Computed values

Compound, Space group, Case, Functional, Remark, Result
tetragonal YCu2Si2, I4/mmm, -, r2SCAN+SOC, not checked against measurements, "G/A (ballistic) across (001) 0.482 ×10¹⁵ S/m²; G/A (ballistic) across (100) 0.460 ×10¹⁵ S/m²; G/A (ballistic) across (110) 0.434 ×10¹⁵ S/m²; G/A (ballistic) across (101) 0.467 ×10¹⁵ S/m²; G/A (ballistic) across (111) 0.441 ×10¹⁵ S/m²; ballistic conductance per area, mean over all planes 0.468 ×10¹⁵ S/m²"
SrTiO3 in non-crystalline form, -, "reaction Ti-O + H2O → Ti-OH + H-O of one molecule with one Ti-O bond, one site selected for a low-lying product, d(Ti–O) = 1.96 Å, attacked Ti with 5 O neighbors, leaving O with 2 Ti and 1 Sr, ∠ at O = 103° and 121° from this bond", r2SCAN+rVV10, not checked against measurements; a learned potential made the glass; other bonds change too; the search is unsure in glasses with a metal, pre-reaction complex (PRC) formation energy from the free gas molecule and the empty glass host -0.03 eV
SiHBr_ads → SiBr_ads + H_ads on silicon-terminated tetragonal MoSi2(112), -, -, optB88-vdW//rev-vdW-DF2, "the same calculation in rev-vdW-DF2 missed its lab check; the barrier may be too low, as DFT didn't follow the whole path", "intrinsic activation energy of the surface step, from the adsorbed reactant 0.64 eV"
α-cristobalite SiO2(101) surface with 4.9 single silanols/nm², -, "etch step (*O)3TiF + HF(g) + H2O(g) → (*O)2TiF2···*OH + H2O(g) (HF adding across the Ti-O back bond, with H2O as the proton's relay; Ti in place of the reacting Si atom), cell area 1.63 nm²", r2SCAN+rVV10, "this method missed its lab check on barriers; a lower adsorbed state, with the proton already passed, may exist", E_a (from the adsorbed state) 0.20 eV
hexagonal LaAu2, P6/mmm, relaxed using the r2SCAN functional, r2SCAN+SOC + Boltzmann transport with a constant mean free path, not checked against measurements; the lattice has imaginary phonons at 295 K in one or more functionals, transverse orbital magnetoresistance ratio averaged over three axes for field times mean free path of 100 T nm 0.98 %; transverse orbital magnetoresistance ratio averaged over three axes for field times mean free path of 1000 T nm 34 %; orbital LMR at B × MFP = 100 T nm (mean of three axes) 0.33 %; orbital LMR at B × MFP = 1000 T nm (mean of three axes) 8.0 %
AlH(CH3)2Cl* + CoCl* → AlH(CH3)Cl* + Co(CH3)Cl* step on the (110) surface of CoAl with mixed Al/Co termination, -, -, rev-vdW-DF2, "this method missed its lab check; the program warned about an electronic state; a lower minimum lies just before the saddle; only an estimate, as no saddle converged; further bonds break past the saddle", activation energy relative to the separately adsorbed reactants 0.67 eV
amorphous InGaZnO4 of low density (5.53 g/cm³), -, "Zn atom (bonded to 4 O; 3.62 Å from the defect) at interstitial H (charge -1; as a hydroxyl; nearest metals Zn at 2.5 Å, Zn at 2.5 Å, Zn at 2.7 Å, Zn at 3.2 Å and Zn at 3.6 Å)", r2SCAN meta-GGA, "such values missed their lab check; a learned potential made the glass; it may ionize in a larger cell; metals trap two of the electrons, and in HSE06 such forms are almost never as stable as charge +1; includes a lasting rearrangement of the glass", ⁶⁷Zn NMR quadrupolar coupling parameter C_Q -14.2 MHz; EFG asymmetry parameter η 0.62
gas-phase reaction PH2(OEt) → PH3 + MeCHO, -, -, ωB97M(2)//PBE0-D3(BJ), not checked against measurements, ΔH_rxn at 298 K 59.9 kJ/mol
N occupying one O site near the interface between (001)-oriented bixbyite In2O3 and an amorphous Al2O3 overlayer, -, located in bixbyite-type In2O3 at a distance of 7.2 Å from interface 1, r2SCAN meta-GGA, one site in one model; the same calculation in HSE06 missed its lab check, +2/0 transition level above the VBM of bixbyite In2O3 0.73 eV; 0/-1 transition level above the VBM of bixbyite In2O3 1.29 eV
gas-phase reaction MoO2Cl2(OH2) → MoO2Cl2 + H2O, -, -, PBE0-D3(BJ), -, "initial-state Mo-O bond length for the ligand that is lost 2.439 Å; summed Wiberg-Mayer bond order to the departing ligand 0.16; relaxed force constant of the bond that breaks 31 N/m; sum of Bader atomic charges over the leaving ligand in the reactant 0.03 e; bond snapping energy (electronic, unrelaxed fragments) 65 kJ/mol"
cubic ScAl, Pm-3m, -, RPBE + defect scattering theory, not checked against measurements; may not be converged with the cell's size; it's magnetic in only some functionals, "residual resistivity per at.% excess Sc in the dilute limit, with Sc_Al antisite defects 18.4 μΩ·cm"
the reaction Ru(EtCp)2* → Ru(EtCp)* + (EtCp)* on Ru(0001) precovered with 10.1 H per nm², -, 1.59 nm² cell, RPBE//rev-vdW-DF2, the search may have missed a lower arrangement of the layer; any barrier to entering the layer is left out; DFT didn't follow the whole path, "E_a,app (from the gas-phase reactant) 2.62 eV"
gaseous Te2, -, name: ditellurium, ωB97X-D3(BJ), -, Hirshfeld net atomic charge on each tellurium 0.00 e; Hirshfeld spin population ρ_spin of each Te 1
tetragonal (P42/nmc) ZrO2 with Sc on 6.25% of the cation sites and compensating vacancies on 1.56% of the O sites, -, "clamped to the polar phase's (111) plane at 0% biaxial strain, in its own lowest orientation, one quasi-random Zr30Sc2O63 cell", HSE06 on r2SCAN+rVV10 geometries, the same calculation in r2SCAN+rVV10 missed its lab check, relative energy with respect to the ferroelectric Pca2_1 film 18.3 meV per formula unit
monoclinic Ga2O3, -, "(N(O)–V(O)) defect complex, ground-state configuration along the migration path", DFT (PBEsol), a rival form or path lies close; not checked against measurements, "lowest eigenvalue of the elastic dipole tensor in charge state -1, with the Fermi level at the VBM (positive for lattice expansion) -6.1 eV; intermediate principal value of the elastic dipole tensor (positive = expansive) for charge state -1, Fermi level at the VBM 1.4 eV; elastic dipole tensor, max. principal value (q = -1, E_F at VBM, > 0 for expansion) 5.1 eV"
"Ir(111), with a quarter layer of O in fcc hollows (2×2)", -, "C atom (bonded to H and 2 C; C-C 1.36 to 1.47 Å; one of 2 alike) of intact adsorbed MgCp2, coverage 0.98 per nm²", r2SCAN ΔSCF on r2SCAN+rVV10 geometries, "its lab check passed, but had no case like this; partly dissociated, with a bond stretched by over 18%", "C 1s core-level binding energy (CLBE, Fermi-level reference, aligned to one measured peak) 283.43 eV"